DFT results

Within RPBE + transition-state theory with a kT/h prefactor, a Ge dangling-bond centre with two Ge and one Si neighbours near the interface of SiO2 and relaxed Si0.25Ge0.75(001) (0.5 Å into the Si0.25Ge0.75 from interface 2, total charge 0, reaction: Ge-H → bare Ge + H on a nearby anion) (remark: one path at one site in one model; the same calculation in HSE06 missed its lab check) is found to have a log10 of the zero-point-corrected forward rate per second (at 125 °C) of -14.6, a log10 of the zero-point-corrected forward rate per second (at 400 °C) of -3.1, a log10 of the zero-point-corrected reverse rate per second (at 125 °C) of 9.2 and a log10 of the zero-point-corrected reverse rate per second (at 400 °C) of 10.9.

Within DFT-HSE06, As replacing Si complexed with Cl replacing C in 4H-SiC (lowest-energy configuration for each charge state) (remark: not checked against measurements) is found to have a relaxation volume (charge 0) of 16.7 Å³, a slope of the formation energy with tensile biaxial strain in the (001) plane (charge 0) of -422 meV/%, a slope of the formation energy with tensile strain under uniaxial stress along [100] (charge 0, minimum over orientations) of -184 meV/% and a slope of the formation energy with tensile strain under uniaxial stress along [100] (charge 0, maximum over orientations) of -134 meV/%.

Within LAK on r²SCAN geometries, an O atom (bonded to 4 In; 3.35 Å from the defect) (the higher in coupling of 2 such) at an O vacancy with one H 3.7 Å away (charge -1; as H on metal; the missing O was bonded to 3 In; the metals nearest to the vacant site are In at 1.9 Å, In at 2.0 Å, In at 2.4 Å, In at 2.7 Å and Zn at 4.0 Å) in amorphous In-Zn oxide (In:Zn = 5:1) (remark: such values missed their lab check; a learned potential made the glass; the structure isn't a minimum in HSE06; it may ionize in a larger cell; metals trap two of the electrons, and in HSE06 such forms are almost never as stable as charge +1) is found to have a quadrupole coupling C_Q of ¹⁷O of 2.69 MHz.

Ce replacing Bi in rhombohedral Bi2Se3 (R-3m, No. 166) was studied in r²SCAN+rVV10, where its Bader charge of the Ce atom (defect charge +1) equals 1.84 e.

Within HSE06 on r²SCAN geometries, Hf-substituted α-Ga2O3 (R-3c) ([Hf] = 2.6×10²¹ cm⁻³, 6.25% of Ga sites) (neutral dopants on a regular lattice, r2SCAN cell of the dopant-free crystal, SOC off) (remark: not checked against measurements) is found to have a shift of the valence band edge on doping (aligned at the host's cores) of -0.139 eV, a spectral weight kept by the valence band edge of 93 %, a share of the valence band edge on Hf of 0.2 %, a shift of the conduction band edge on doping (aligned at the host's cores) of -0.118 eV, a spectral weight kept by the conduction band edge of 96 % and a share of the conduction band edge on Hf of 1.3 %.

Within r²SCAN+rVV10, the reaction Si-O + NH3 → Si-NH2 + H-O of one molecule with one Si-O bond in amorphous phase of Zn2SiO4 (TS, typical Si–O bond of 1.61 Å, attacked Si: 4 O, leaving O: 1 Si, 2 Zn at 108°, 143° to the bond) (remark: a learned potential made the glass; other bonds change too; the attacked bond doesn't fully break) is found to have an imaginary wavenumber with the rest of the glass held still of 106 cm-1, a distance from the attacked Si to the leaving O of 1.75 Å, a distance from the attacked Si to the molecule's N of 2.25 Å, a distance from the molecule's N to the transferred H of 1.78 Å and a distance from the leaving O to the transferred H of 1.00 Å.

Within transition-state theory on rev-vdW-DF2//r²SCAN+rVV10, the etch step *TaF3 + *F → TaF4(g) (the Ta is an adatom, and takes F from the terrace) on Ta(110) whose terrace holds 0.8 F atoms per nm² (simulation cell with a 1.23 nm² cross-section parallel to the surface) (remark: not checked against measurements; a higher saddle may lie on the way; its electronic state is in doubt; the products lie above the transition state) is found to have a log10 of the rate constant of crossing the barrier in s⁻¹ (25 °C) of 4.9, a log10 of the rate constant of crossing the barrier in s⁻¹ (250 °C) of 8.2 and a log10 of the rate constant of crossing the barrier in s⁻¹ (600 °C) of 9.9.

Within DFT-r2SCAN, P replacing Ge complexed with a missing Ge atom in α-quartz GeO2 (P3121, No. 152) (charge -1, C1 symmetry, local vibrational mode: the 4th highest of 6 found about its light atoms, in a phonon gap) (remark: further local modes may be missing; may lie within the host's longitudinal optical band) is found to have a share of the mode's kinetic energy (on the defect's O) of 0.63, a share of the mode's kinetic energy (on an O 1.47 Å from the defect's O) of 0.15, a share of the mode's kinetic energy (on a Ge 1.81 Å from the defect's O) of 0.13 and an angle of the motion from the c axis (for the defect's O) of 56 degrees.

Within r²SCAN+rVV10//rev-vdW-DF2, the reaction Si2Cl6* → SiCl2SiCl3* + Cl* on Si-terminated IrSi(011) (axes b < a < c) precovered with 2.5 CH2CHCH2 per nm² (1.57 nm² cell) (remark: the same calculation in rev-vdW-DF2 missed its lab check on clean surfaces' barriers; the barrier may be too high, as the path starts above the reactants' lowest state) is found to have an activation barrier from the adsorbed reactant of 1.23 eV, an energy of the transition state relative to the gas-phase reactant of 0.67 eV and an energy of the transition state less that on the clean surface, both relative to the gas of 0.58 eV.

CH3 on chd-precovered Ru(0001) (1.9 chd/nm²) (1.59 nm² cell, chd: 1,3-cyclohexadiene) was studied in rev-vdW-DF2 (remark: this method missed its lab check on clean surfaces), where its adsorption energy (negative if bound) equals -2.30 eV.

H diffusion toward the bulk at the Mo/Si-terminated (110) face of MoSi2 in its tetragonal form (inward hop of the weakest-bound H (9.3 nm⁻², 5/cell) from the most stable site at depth ≤2.15 Å to the most stable site at depth 2.15–4.3 Å, other adatoms remaining on the surface, no tunneling) was studied in BEEF-vdW + harmonic transition-state theory on rescaled rev-vdW-DF2 geometries and vibrations (remark: not checked against measurements), where its log10 of the rate constant in s⁻¹ (200 °C) equals 6.5, its log10 of the rate constant in s⁻¹ (300 °C) equals 7.7 and its log10 of the rate constant in s⁻¹ (400 °C) equals 8.5.

Within DFT-r2SCAN, a freestanding NW (wire axis ∥ [10-10], D = 0.61 nm) of Ni2Al3 intermetallic (P-3m1, No. 164) (15 atoms per unit cell, composition Al9Ni6, T = 300 K, transport along the wire axis, projected onto atomic spheres) is found to have a share of the ballistic conductance (on the undercoordinated atoms) of 98.0 %.

A surface Si atom (bonded to 3 N, and to Si of the adsorbate; 0.2 Å below the adsorbate-free surface's top heavy atom) beside reacted Si2H6 (split into SiH2 (on N and Si), H (on Si) and SiH3 (on N and Si)) on beta-Si3N4 (0001) (clean surface) (coverage 0.67 × 10¹⁴ cm⁻²) was studied in r²SCAN ΔSCF on r²SCAN+rVV10 geometries (remark: its lab check passed, but had no case like this; the surface is metastable, as it has a lower form; other products may be lower), where its core-level Si 2p3/2 binding energy (from the vacuum level of the adsorbate-free surface, calibrated to one measured line) equals 107.07 eV, its core-level Si 2p3/2 binding-energy shift (relative to the substrate's own line) equals 0.26 eV, its initial-state part of the Si 2p3/2 shift (relative to the substrate's own line) equals 0.47 eV and its final-state (screening) part of the Si 2p3/2 shift (relative to the substrate's own line) equals -0.21 eV.

the reaction Si2H6* → SiH3SiH2* + H* on Si-terminated MnP-type RhSi(011) (axes b < a < c) precovered with 4.4 PF3 per nm² (1.58 nm² of surface per periodic cell) was studied in harmonic transition-state theory on r²SCAN+rVV10//rev-vdW-DF2 (remark: the same calculation in rev-vdW-DF2 missed its lab check on clean surfaces' barriers; an adsorbed state may be short-lived), where its log10 of the forward rate constant in s⁻¹ (200 °C) equals 12.0, its log10 of the forward rate constant in s⁻¹ (300 °C) equals 11.8, its log10 of the forward rate constant in s⁻¹ (400 °C) equals 11.7 and its log10 of the backward rate constant in s⁻¹ (300 °C, per site at unit coverages) equals 8.0.

The etch step (*Ge)2(*GeI)GeI + H2O(g) → (*Ge)2(*GeI)Ge(OH) + HI(g) (H2O replacing I) on (100) germanium with a 2×1 dimer reconstruction and every dimer atom singly I-terminated (computational cell spanning 1.28 nm² in the surface plane) was studied in HSE06-D3(BJ)//r²SCAN+rVV10 (remark: its k-points omit Γ, so the gap may be too wide), where its lowest unoccupied level of the slab (after the step, with any gaseous product gone, relative to vacuum) equals -4.28 eV.

Within LAK on r²SCAN geometries, an O atom (bonded to 3 Ga; 3.30 Å from the defect) (the higher in coupling of 2 such) at interstitial H (charge -1; as H on metal; nearest metals Ga at 1.6 Å, Ga at 2.8 Å, Ga at 2.9 Å, Ga at 3.0 Å and Ga at 3.2 Å) in Ga2O3 (amorphous) (remark: such values missed their lab check; a learned potential made the glass; usually not the lowest form at this charge) is found to have a quadrupole coupling C_Q of ¹⁷O of 5.63 MHz.